Computed values

Br2 O5 Sc2 Sr3 (I4/mmm, no. 139) was studied in r2SCAN0, where its net moment equals 0.00 μB per atom.
Ba2MnRhO6 (P-3m1) was studied in r2SCAN+U, where its net moment equals 0.00 μB per atom.
Within r2SCAN+U, Bi4 Co1 Cu1 O8 (P4cc, no. 103) is found to have a net moment of 0.14 μB per atom.
In1 Li1 Se2 (P3̄m1, no. 164) was studied in HSEsol, where its net moment equals 0.00 μB per atom.
Within DFT (r2SCAN), Tl2FeSe2 (C2/m) is found to have a net moment of 0.00 μB per atom.
Within r2SCAN+rVV10, Ba1 Cu1 Lu1 Se3 (Cmcm, no. 63) is found to have a net moment of 0.00 μB per atom.
Al1 K4 Li1 O4 (I222, no. 23) was studied in DFT (r2SCAN), where its net moment equals 0.00 μB per atom.
Within DFT (r2SCAN), Ca1 Li4 O3 (R3̄m, no. 166) is found to have a net moment of 0.00 μB per atom.
Within DFT-PBE, Ba1 Na1 O4 P1 (P3m1, no. 156) is found to have a net moment of 0.00 μB per atom.
B1 H4 Li1 O4 (I4̄, no. 82) was studied in DFT (r2SCAN), where its net moment equals 0.00 μB per atom.
Within DFT-PBE, Cs2GeF6 (P63mc) is found to have a net moment of 0.00 μB per atom.
B2 Ce1 (P6/mmm, no. 191) was studied in DFT (r2SCAN), where its net moment equals 0.00 μB per atom.
Within r2SCAN+rVV10, S1 Se1 Th1 (P2₁/m, no. 11) is found to have a net moment of 0.00 μB per atom.
Bi2 Co1 Sc6 (P6̄2m, no. 189) was studied in DFT-PBEsol, where its net moment equals 0.00 μB per atom.
Cr1 Mn1 O4 Ti1 (P4₁, no. 76) was studied in r2SCAN+U, where its net moment equals 0.43 μB per atom.
Within r2SCAN+rVV10, Cl1 Rh1 Te1 (P3̄m1, no. 164) is found to have a net moment of 0.00 μB per atom.
Within DFT (r2SCAN), Cs2 O4 Te1 (Pnma, no. 62) is found to have a net moment of 0.00 μB per atom.
Ca2 Cu1 Mn1 Si2 (P4/nmm, no. 129) was studied in DFT (r2SCAN), where its net moment equals 0.00 μB per atom.
Ag3 Ba1 P3 Sr2 (P6₃22, no. 182) was studied in DFT (r2SCAN), where its net moment equals 0.00 μB per atom.
I6 Sc1 W1 (Fm3̄m, no. 225) was studied in r2SCAN+rVV10, where its net moment equals 0.00 μB per atom.
B1 YAs was studied in DFT-PBE, where its net moment equals 0.00 μB per atom.
Br6 Mn1 Rb2 (Fm3̄m, no. 225) was studied in r2SCAN+rVV10, where its net moment equals 0.00 μB per atom.
Within DFT (r2SCAN), Li2 Mg4 Ni9 P3 (R3̄m, no. 166) is found to have a net moment of 0.00 μB per atom.
Within hybrid DFT (HSE06), Cu1 O6 Sr2 Te1 (I4/m, no. 87) is found to have a net moment of 0.00 μB per atom.
Ba1 Ge1 O2 Te1 (Ima2, no. 46) was studied in r2SCAN+rVV10, where its net moment equals 0.00 μB per atom.
Within r2SCAN+rVV10, La2FeGaN4 (C2) is found to have a net moment of 0.00 μB per atom.
cubic GaN was studied in DFT-PBE, where its net moment equals 0.00 μB per atom.
NaLaTc2O6 (Pmc21) was studied in DFT (r2SCAN), where its net moment equals 0.00 μB per atom.
Al1 Br1 O1 (Pmmn, no. 59) was studied in DFT-PBE, where its net moment equals 0.00 μB per atom.
Within DFT (r2SCAN), K2MgCdBr6 (C2/m) is found to have a net moment of 0.00 μB per atom.
Cs3 Po1 S1 Tl1 (Pmn2₁, no. 31) was studied in optB86b-vdW, where its net moment equals 0.00 μB per atom.
B1 Be1 Fe4 (P4/nbm, no. 125) was studied in DFT (r2SCAN), where its net moment equals 1.64 μB per atom.